## Na2CuVO4 (Pmn2_1, orthorhombic), (110) surface plane
r2SCAN meta-GGA results
valence band maximum below the vacuum level: 3.5 eV

## Ba3Sc2IrO9 (P-3m1)
HSE06, on the structure from r²SCAN, of the electrons alone, at long wavelengths results
index of refraction (n): 2.253
Δn: 0.050

## SrPbMgMoO6 (I-4, tetragonal)
r2SCAN meta-GGA results
E_f: -2.5 eV/atom

## SnGeSi4 (P2/m, monoclinic)
r2SCAN meta-GGA results
E_f: 0.1 eV/atom

## Ag2Ti2O2(AsO4)(PO4) (Pna21)
r²SCAN+rVV10 results
crystal density: 4.56 g/cm3
energy above the convex hull of competing phases: 16 meV atom⁻¹
cohesive energy of the solid: 5.36 eV/atom

## CsGaP2 (Cmme, orthorhombic)
HSE06 hybrid DFT results
computed E_gap: 1.0 eV

## BaGeTeO6 (P312, trigonal)
r2SCAN meta-GGA results
crystal density: 5.44 g/cm3
energy above the convex hull of competing phases: -55 meV atom⁻¹
cohesive energy of the solid: 4.76 eV/atom

## MgAl2Se4 (R-3m)
HSE06+D3 results
E_f: -1.1 eV/atom

## CsCdP (Cmce)
r²SCAN+rVV10 results
total magnetic moment per atom: 0.0 μB/atom

## Tl3Ni4InO14 (R-3m, rhombohedral), temperature: 900, bands: hse06, carriers: electrons, doping: 19
AMSET without the carriers' screening of phonons (r²SCAN's bands fitted to HSE06's, with spin-orbit coupling) results
n-type carrier mobility at 900 K computed with AMSET: 1 cm2/V·s
second-best-axis μ_n at 900 K computed with AMSET: 1 cm2/V·s
fraction of electron scattering due to polar phonons in the pure crystal at 900 K: 89 %
electron POP scattering rate at 900 K (undoped crystal): 378.3 per ps
electron mobility at n = 10¹⁹ cm⁻³ and 900 K (AMSET): 1 cm2/V·s
electrical conductivity at an electron concentration of 10¹⁹ cm⁻³ and 900 K (AMSET): 1 S/cm

## La6Mg3W4N16 (I-43d, cubic)
r2SCAN meta-GGA results
crystal density: 6.90 g/cm3
energy above the convex hull of competing phases: 90 meV atom⁻¹
cohesive energy of the solid: 5.96 eV/atom

## Ba6Ni5O15 (R32, rhombohedral), temperature: 300
r²SCAN+U results
remark: without scattering by spins
largest principal value of the r2SCAN+U BTE lattice thermal conductivity tensor at 300 K: 2.55 W m-1 K-1
average lattice thermal conductivity of the isotopically pure crystal at 300 K (BTE, r2SCAN+U): 2.13 W m-1 K-1
κ_L along a at 300 K (BTE, r2SCAN+U): 1.90 W m-1 K-1
r2SCAN+U phonon thermal conductivity in the b direction at 300 K from the Boltzmann transport equation: 1.90 W m-1 K-1
κ_ph ∥ c (300 K, BTE, r2SCAN with Hubbard U): 2.55 W m-1 K-1

## AgAlGe2P4 (I-42m, tetragonal)
MPB, on r²SCAN with the gap of HSE06 results
minimum pitch between two waveguides at 1550 nm: 971 nm

## Zn2AuInSn2Te8 (P-4, tetragonal)
r2SCAN meta-GGA results
modulus of elasticity in shear: 16 GPa
Young's modulus of elasticity: 40 GPa

## CaMgScN2 (P3m1, trigonal)
r2SCAN meta-GGA results
computed E_gap: 0.0 eV

## Na2PdH6 (Fm-3m)
HSEsol results
computed E_gap: 3.8 eV